Computed values

We ran r2SCAN on SmCuSb$_2$ in No. 129 and found that its Im ε$_{inter}$ at ħω = 3 eV is 18 and its Im ε$_{inter}$ at ħω = 5 eV is 8.6.
We ran r2SCAN on InIr$_4$Se$_8$ in No. 216 and found that its absorption cross section per particle volume (C$_{abs}$/V) for a small sphere immersed in water, 400 to 700 nm is 10 μm²/μm³ and its absorption cross section per particle volume (C$_{abs}$/V) for a small sphere immersed in water, 700 to 1350 nm is 3.0 μm²/μm³.
When PuPdPt$_2$ in No. 123 is calculated with r2SCAN, the magnetization M is 0.00 Bohr magnetons per atom.
When C$_{10}$H$_{12}$ClNO$_3$ in No. 4 is calculated with r2SCAN+rVV10, the E$_{form}$ is -0.27 eV atom⁻¹.
When Li$_4$CrVTe$_2$O$_{12}$ in No. 1 is calculated with r2SCAN, the mean Li Bader volume is 2.9 Å^3, the mean Cr Bader volume is 7.7 Å^3, the mean V Bader volume is 6.4 Å^3, the mean Te Bader volume is 8.6 Å^3 and the mean O Bader volume is 12.6 Å^3.
We ran r2SCAN+rVV10 on AsP3 in Cm and found that its hole effective mass along a* is 0.19 mₑ, its m$_h$* (∥ c) is 2.8 mₑ and its effective hole mass parallel to b is 2.9 mₑ.
We ran r2SCAN on Nb4SiC3 in P63/mmc and found that its mean Nb Bader volume is 11.8 Å^3, its mean Si Bader volume is 18.5 Å^3 and its mean C Bader volume is 11.6 Å^3.
We ran r2SCAN on Mg$_{14}$HfZr in No. 6 and found that its ρλ product along the least favorable axis is 22.8 ×10⁻¹⁶ Ω m².